Simulation summary

MnCu3Te2Se2 in Cmm2
functional: vdW-DF-cx
average DOS within approximately ±0.2 eV of the Fermi level: 0.408 states/eV per atom
spin polarization near the Fermi level: 83.93 %
highest spin magnetic moment among all atomic sites: 2.514 μ_B